Task: estimate the r2SCAN+U result for Cs2RbCo2F7 (space group Imm2).
Answer: formation energy from the elements -2.7 eV per atom

Q: What does r2SCAN meta-GGA give for cesium zinc oxide (Cs2Zn3O4) (space group Ibam)?
A: The formation energy from the elements is -1.5 eV per atom.

Q: What does r2SCAN meta-GGA give for the Mg-Ag-Al compound Mg4Ag2Al (space group R-3m)?
A: The formation energy from the elements is -0.1 eV per atom.

Task: estimate the r2SCAN meta-GGA result for yttrium zinc silicide (Y3Zn3Si) (space group Imm2).
Answer: formation energy from the elements -0.5 eV per atom

Q: What does r2SCAN+U+rVV10 give for TlCrGe2Br8 (space group P-3)?
A: The formation energy from the elements is -0.7 eV per atom.

Q: What does r2SCAN meta-GGA give for CsC3ON3 (space group P21/c)?
A: The formation energy from the elements is 0.0 eV per atom.

Q: What does r2SCAN meta-GGA give for lanthanum platinum germanide (La2Pt3Ge) (space group Pmm2)?
A: The formation energy from the elements is -1.2 eV per atom.

Task: estimate the r2SCAN meta-GGA result for the Zr-Pd-Zn compound Zr2PdZn2 (space group P4/mbm).
Answer: formation energy from the elements -0.4 eV per atom

Task: estimate the r2SCAN meta-GGA result for scandium platinum silicide (ScPt2Si3) (space group C2/m).
Answer: formation energy from the elements -0.8 eV per atom

Task: estimate the r2SCAN+rVV10 result for CuAlCOCl4 (space group P-1).
Answer: formation energy from the elements -1.3 eV per atom

Q: What does r2SCAN meta-GGA give for the Ba-Sr-La compound Ba4Sr15La (space group P4/mmm)?
A: The formation energy from the elements is 0.0 eV per atom.

Q: What does r2SCAN meta-GGA give for the Hf-Fe-Ni compound HfFeNi4 (space group F-43m)?
A: The formation energy from the elements is -0.3 eV per atom.